Computed values

- Cu6GaGe in Pmm2, no. 25: DFT-r2SCAN (remark: doubtful) energy of mixing from Cu3Ge and Cu3Ga in the Pmmn structure 3.810 meV/atom
- Cu12GaGe3 in Fmm2, no. 42: DFT-PBEsol (remark: doubtful) energy of mixing from Cu3Ge and Cu3Ga in the Pmmn structure 0.931 meV/atom